Computed values

compound  system  theory  remark  log10 of the site-normalised net rate (s⁻¹) at 250 °C, parallel reactions not considered  log10 of the site-normalised net rate (s⁻¹) at 400 °C, parallel reactions not considered  log10 of the site-normalised net rate (s⁻¹) at 550 °C, parallel reactions not considered
OH-terminated amorphous SiO$_{2}$ (4.1 OH nm⁻²)  reaction O-H* + MoOCl4 → O-MoOCl3* + HCl at a full inhibitor layer of bis(dimethylamino)dimethylsilane (bound by SiMe2(NMe2)2 + H* → SiC4H12N* + C2H7N; 2.1 per nm²), less one molecule per cell,, 1.45 nm² cell, gas at 10 Pa  transition-state theory on rev-vdW-DF2//r²SCAN+rVV10  not checked against measurements; one patch of a glass that a learned potential made; the adsorbed precursor is ionized, so this holds only at about one per cell; the reference layer relaxed to a lower form; the slab has a lower form; with estimated vibrations  -3.1  -2.4  -1.9